First-principles data

crystal; space group; system; functional; remark; formation energy from the elements [eV/atom]
ordered W0.5Mo0.5TeSe; -; two-dimensional structure; DFT-PBEsol; -; -0.4
Cs3SbAsI9; P3m1; -; DFT-PBE; -; -1.0
Zr4As5P3; Pm; -; PET-OMat-S (machine-learned potential); -; -0.9
MnFeCo2; P4mm; -; DFT-PBEsol; doubtful; 0.0